With DFT (LDA), we obtain for a two-dimensional crystal of HfSSe [P3m1] (4 layers) (remark: doubtful) an electron affinity χ of 5.63 eV.
With PBE+D3(BJ), we obtain for antimony on the mercury site (Sb_Hg) (site 2 of 3) in HgS (mercury(II) sulfide) [P6_3mc] (1 in 18) a calculated occupied-unoccupied gap of 0.000 eV.